First-principles data

Within HSE06, spinel MnLu₂S₄ is found to have an electronic permittivity of 5.30, a refractive index of 2.30, a birefringence of 0.000, a reflectance below the gap of 0.155 and an electronic polarisability of 22.7 Å³ per formula unit.